## HfSiO4 (amorphous), reaction Hf-O + NH3 → Hf-NH2 + H-O of one molecule with one Hf-O bond, at one 2.16 Å bond picked as typical, with the attacked Hf bonded to 7 O, and the leaving O to 3 Hf at angles of 90° and 147° to the bond
rev-vdW-DF2 on r2SCAN+rVV10 geometries results
remark: not checked against measurements; a learned potential made the glass; other bonds change too; the search is unsure in glasses with a metal
relative energy ΔE of the reactant complex (free gas + empty glass = 0): -0.79 eV

## an isolated pair of neutral H and Br atoms, lowest electronic state found, the interaction energy over the bare nuclei's repulsion
scalar-relativistic r2SCAN results
remark: not checked against measurements
screening function φ(0.05 Å): 0.673
screening function φ(0.07 Å): 0.591
screening function φ(0.1 Å): 0.495
screening function φ(0.125 Å): 0.432
screening function φ(0.15 Å): 0.377
screening function φ(0.2 Å): 0.288

## amorphous TiO2 film surface with an areal OH density of 4.1/nm², reaction O-H* + MoO2Br2 → O-MoO2Br* + HBr, 1.46 nm² cell
r2SCAN+rVV10 results
remark: one patch of a glass that a learned potential made
final-state (FS) bond length of the new Mo–O bond: 2.05 angstrom

## complex of one O2 molecule with a free-standing hexagonal BN monolayer whose pore (one missing six-atom ring) is lined by 6 H atoms, one per rim atom
transition-state theory on rev-vdW-DF2 on r2SCAN+rVV10 geometries results
remark: not checked against measurements; the molecule can also react with the sheet; rough, by a factor of ten or more; no tunnelling
base-10 logarithm of the membrane-crossing rate per opening in s⁻¹ from the gas phase at 1 bar and 25 °C: -12.4
base-10 logarithm of the membrane-crossing rate per opening in s⁻¹ from the gas phase at 1 bar and 400 °C: -2.5

## C-adsorbed bcc W(110), 1 C atom per simulation cell, 114 Å² surface cell
r2SCAN + Boltzmann transport results
remark: this method missed its lab check
1 - p (0 for a specular surface): 0.319
resistivity increase due to surface scattering times film thickness, per surface, for thick films, averaged over the direction of current flow: 4.64 μΩ cm nm
thickness-normalized surface resistivity contribution, Δρ·t per surface, thick film, [001] current direction: 5.99 μΩ cm nm
thickness-normalized surface resistivity contribution, Δρ·t per surface, thick film, [1-10] current direction: 3.30 μΩ cm nm
diffuse surface scattering cross section per defect: 31.7 Å²
Δ(ρt) relative to the clean surface, per defect per nm²: 4.60 μΩ cm nm

## a-Si3N4 with 4.3 F/nm² and 4.3 NH/nm², reaction N-H* + HfCp(NMe2)3 → N-Hf(C5H5)(NMe2)2* + HNMe2 (HfCp(NMe2)3 = (cyclopentadienyl)tris(dimethylamido)hafnium), 1.16 nm² cell
r2SCAN+rVV10 results
remark: crowded by its periodic images; one patch of a glass that a learned potential made; other bonds change too; the slab has a lower form
QTAIM charge of the reacting H atom at the transition state: 0.47 e
QTAIM charge of the reacting Hf atom at the transition state: 2.39 e

## Al8Mo3 (space group C2/m), jump of one host Al atom into a neighboring Al vacancy, 2.69 Å jump with fractional vector 0.04, -0.5, -0.19, from the 4i Al site whose nearest neighbor is Al at 2.65 Å to the 4i Al site whose nearest neighbor is Al at 2.68 Å, cell with β = 101°
RPBE + a wind-force scattering model results
remark: the same calculation in r2SCAN missed its lab check; the scattering model may not suit this case; may be far off, as the crystal has few carriers; the calculated sign isn't robust; its sign is often wrong in transition metals
electromigration wind-force coefficient K, Z*_wind × ρ, with j parallel to the jump vector (negative = force in the direction of electron flow): -542 uOhm cm

## reaction between adsorbed H2O and adsorbed Cl giving adsorbed HCl and adsorbed OH on Si-terminated C49-TiSi2(021) (indexed with a < c < b)
rev-vdW-DF2 results
remark: not checked against measurements
reaction energy relative to isolated adsorbed species, without coadsorbate interactions: 0.31 eV

## V_O with added N near the a-SiO2/a-InGaZnO4 interface (model 2), 6.6 Å into the amorphous InGaZnO4 from interface 1
r2SCAN results
remark: one site in one model; a metastable level in HSE06; the glass itself may hold the carrier; the same calculation in HSE06 missed its lab check
0/-1 trap level above the valence band edge of amorphous InGaZnO4: 0.48 eV

## InGaZnO4 quenched into the amorphous state at 3 K ps⁻¹, O atom (bonded to 1 In and 2 Ga at 1.83 to 2.23 Å), defect-free, quenched sample 2
r2SCAN with semicore states results
remark: such values missed their lab check; a learned potential made the glass
¹⁷O quadrupole coupling constant (C_Q): 4.32 MHz

## monoclinic ZrO2 (space group P21/c), Au on Zr's site, with the pure elements as reservoirs
HSE06 results
remark: a hybrid suits this metal reservoir poorly; not checked against measurements
formation energy with the Fermi level at midgap: 11.78 eV
preferred defect charge q with the electron chemical potential at mid-gap: -1 e
defect formation energy at the valence band maximum (q = +1): 11.67 eV
defect formation energy at the valence band maximum (q = -1): 14.41 eV
defect formation energy at the valence band maximum (q = -2): 17.72 eV
defect formation energy at the valence band maximum (q = -3): 21.11 eV

## V_O in amorphous In-Ga-Zn-O (In:Ga:Zn = 3:1:1 at. ratio), mean over sites, Fermi level at the conduction band minimum, against ½O2
HSE06 (relaxed in HSE06) results
remark: a learned potential made the glass; not checked against measurements; some of its traps are shallow in r2SCAN, and may ionise in a larger cell
E^f (q = 0): 3.29 eV

## bilayer of H-WSTe (Te-W-S from the bottom) on WSe2 sliding from AbA BcB to AbA CaC stacking, sites lettered from the bottom, anions in capitals, strained to a common lattice
HSE06-D3(BJ) on r2SCAN+rVV10 geometries results
remark: not checked against measurements
change in the electrostatic potential jump, upper minus lower vacuum: 63.5 mV
reversible 2D polarisation P⊥ (half the absolute change in perpendicular dipole moment per unit area): 0.281 pC/m

## amorphous SiBCN with 8% H (modelled as Si28B24N54C8H10), one NH3 molecule, at one cell's bottleneck, centred 1.47 Å from the nearest atom of the undisturbed glass, closest contact H to N 1.93 Å
transition-state theory on r2SCAN+rVV10 results
remark: not checked against measurements; the glass is a bond-switching model; may hold only below about 10^-8 Pa; for the intact gas, which may also react with the glass; the gas only turns or shifts at the saddle; counted from a lower form of the glass; a lower path may be missing; uncertain by an order of magnitude or more; a real film may be far more permeable
cell-specific log10 permeability (mol/(m s Pa), dilute gas, T = 25 °C): -58.1

## surface reaction CH2CHCH2_ads → CH2CCH2_ads + H_ads on single-crystal Cu(111)
r2SCAN+rVV10//rev-vdW-DF2 results
remark: the same calculation in rev-vdW-DF2 missed its lab check
reaction barrier measured from the adsorbed reactant: 1.52 eV

## gaseous AlCl2(NEtMe), name: dichloro(ethylmethylamido)aluminium
ωB97M-V without VV10//ωB97X-D3(BJ) results
remark: not checked against measurements
orientationally averaged static electronic polarizability: 14.5 Å^3

## non-crystalline In–Ga–Zn oxide with [In]:[Ga]:[Zn] = 1:2:1, Zn atom (bonded to 4 O; 2.92 Å from the defect) at an O vacancy (charge +2; the missing O was bonded to 1 Ga and 3 Zn; nearest metals Zn at 2.2 Å, Zn at 2.4 Å, Ga at 2.7 Å, Zn at 2.9 Å and In at 3.5 Å)
r2SCAN results
remark: such values missed their lab check; a learned potential made the glass; the sign means little, as η is near 1
nuclear quadrupole coupling constant C_Q of ⁶⁷Zn: 32.4 MHz
EFG tensor asymmetry: 0.92

## silanol-terminated SiO2 (α-cristobalite, (101) face) with 4.9 single ≡Si–OH sites per nm², C atom (in C9H24HfN3; bonded to 2 H, N and C; one of 3 alike) of the adsorbed product of the step O-H* + Hf(NEtMe)4 → O-Hf(NEtMe)3* + HNEtMe, coverage 0.61 per nm²
HSE06 ΔSCF on r2SCAN+rVV10 geometries results
remark: not checked against measurements; the product may have lower forms
C 1s BE shift from C with 2 H, N and C as bonded neighbors in TEMAH vapor: -0.02 eV

## non-crystalline In–Ga–Zn oxide with [In]:[Ga]:[Zn] = 2:1:1, In atom (with a share of the trapped electrons; neighbours O at 2.18, 2.20, 2.22 and 2.23 Å; nearest metal In at 3.09 Å; 2.04 Å from the defect) at an O vacancy (charge 0; the missing O was bonded to 3 In and 1 Zn; nearest metals In at 1.8 Å, In at 2.0 Å, Zn at 2.1 Å, In at 2.6 Å and Ga at 3.3 Å)
HSE06 ΔSCF on r2SCAN geometries results
remark: not checked against measurements; a learned potential made the glass
ΔBE(In 3d) relative to the In mean in the defect-free film: -0.28 eV

## the gas-phase ion-pair formation e⁻ + Si5H12 → Si(SiH3)3⁻ + SiH3⁺ + e⁻
B2GP-PLYP-D3(BJ)//ωB97X-D3(BJ) results
remark: not checked against measurements
thermodynamic threshold (T = 0 K): 8.76 eV

## gaseous BCl3(AsH3)⁻, doublet, in loosely held pieces, anion of: (arsine)trichloroboron
ωB97X-D3(BJ) results
shortest B–Cl distance: 1.870 angstrom
boron–arsenic distance: 3.577 angstrom

## an isolated pair of neutral Cl and Rh atoms, lowest electronic state found, the interaction energy over the bare nuclei's repulsion
scalar-relativistic r2SCAN results
remark: not checked against measurements
screening function φ(0.6 Å): 0.0432
screening function φ(0.7 Å): 0.0305
screening function φ(0.8 Å): 0.0210
screening function φ(0.9 Å): 0.0141
screening function φ(1 Å): 0.00943
screening function φ(1.1 Å): 0.00635

## non-crystalline In–Ga–Zn oxide with [In]:[Ga]:[Zn] = 1:3:2, O atom (bonded to 2 Ga and 1 Zn; 2.93 Å from the defect) at an O vacancy (charge 0; the missing O was bonded to 2 Ga and 1 Zn; nearest metals Ga at 1.5 Å, Ga at 1.8 Å, Zn at 2.7 Å, Ga at 3.4 Å and Zn at 3.5 Å)
HSE06 on r2SCAN geometries results
remark: such values missed their lab check; a learned potential made the glass
¹⁷O quadrupole coupling constant (C_Q): 6.16 MHz

## gaseous RuBr(CO)4, name: bromotetracarbonylruthenium
ωB97M-V//ωB97X-D3(BJ) results
ΔE for cation relaxation from the neutral equilibrium structure: -0.36 eV
energy change of the anion on relaxation from the neutral geometry: -0.53 eV